With r²SCAN+rVV10, we obtain for Ti2PdNiSi4 [Pm] ([010] axis strained uniaxially by -2.4%) a cell volume per atom of 14 A^3/atom.

With HSE06, we obtain for Mg4La2AuAg [Amm2] an electronic density of states near the Fermi level (within about 0.4 eV) of 0.485 states/eV per atom.

With r²SCAN-L, we obtain for Ta4Ti3W [P4/mmm] an electronic density of states near the Fermi level (within about 0.2 eV) of 1.783 states/eV per atom.

Calculations on In3Ga4P4As3 [R3m] ((0001) plane strained biaxially by -4.5%) with PBEsol yield a strain energy of 48.28 meV per atom and a ⟨σ∥⟩ (tension positive) of -7.709 GPa.

Calculations on CaPdSn4 [Cmcm] with PBEsol yield an electronic density of states near the Fermi level (within about 0.4 eV) of 0.450 states/eV per atom.

With PBEsol, we obtain for Ba4Hf3Se10 [I4/mmm] (remark: doubtful: the gap is so narrow that the bands may be crossed or inverted) a computed VBM–CBM gap of 0.1 eV.

Calculations on C4H11NO2Se [Pmn21] (on the lattice of C4H11NO2S) with TASK yield a computed lowest direct bandgap of 5.562 eV.

With GW (G0W0@PBEsol), we obtain for C14H14I2N2OZn [P-1] a computed lowest direct bandgap of 3.882 eV.